First-principles data

Hf3TiN4 (Pm-3m), +0.5% uniaxial strain along [111] | r2SCAN | unit-cell edge length a 4.463 angstrom | density ρ 11.95 g/cm^3 | avg. NN distance r_NN 2.231 angstrom | minimum first-shell coordination distance d_min of Ti 2.231 angstrom | maximum distance from Ti to its first-shell neighbors 2.231 angstrom | mean transverse normal strain -0.150 %
ordered Ge0.75Si0.25 (P3m1, no. 156), +3.6% uniaxial strain along [11-20], other dimensions held | PBEsol | E_strain 12.51 meV atom⁻¹ | uniaxial normal stress (compression negative) 4.919 GPa
In4GaAs5 (Imm2) | PET-OMAD-S (machine-learned potential) | lowest zone-center optical phonon frequency (negative if imaginary) 42.89 cm^-1
Na2CuF4 (P21/c, no. 14) | PBE | minimum first-shell coordination distance d_min of Na 2.311 angstrom | maximum distance from Na to its first-shell neighbors 2.695 angstrom